{"formula": "Al4CdP4Te", "sg": "R3m", "case": "[11-20] axis strained uniaxially by -2%", "xc": "DFT-r2SCAN", "remark": "without LO-TO splitting", "highest phonon wavenumber at q = 0 (without LO–TO splitting) [cm-1]": 456}
{"formula": "Mn2VNb", "sg": "Fm-3m", "xc": "DFT-r2SCAN", "remark": "doubtful: a missing or small moment may come from starting with too little spin, or none", "bulk modulus B [GPa]": 242}
{"formula": "Zn2Rh6Ca3Sr", "sg": "R3m", "xc": "rev-vdW-DF2", "remark": "doubtful: it includes the strain energy of another functional's geometry", "ΔH_mix relative to Sr2Rh3Zn (R-3m) and Ca2Rh3Zn (R-3m) [meV/atom]": 4.943}
{"formula": "Ni2SiO4 spinel", "case": "-1.5% (111) biaxial strain", "xc": "rigid-ion Morse (force field)", "min. optical phonon freq. at Γ (imag. as negative) [cm-1]": 167.8}
{"formula": "HgZnAg8Ca2", "sg": "P-6m2", "xc": "DFT-r2SCAN", "bulk modulus B [GPa]": 74}
{"formula": "Hg3Mg2O5", "sg": "I4/mmm", "xc": "mBEEF", "mean density of states in a window of roughly ±0.2 eV centred on E_F [states/eV per atom]": 0.262}
{"formula": "Bi2ScLi3", "sg": "P-3m1", "case": "using the Li3TbBi2 cell parameters", "xc": "PBEsol+SOC", "mean density of states in a window of roughly ±0.2 eV centred on E_F [states/eV per atom]": 0.232}
{"formula": "Al3RhMg2", "sg": "R-3m", "xc": "DFT-PBEsol", "remark": "without LO-TO splitting", "highest phonon wavenumber at q = 0 (without LO–TO splitting) [cm-1]": 464}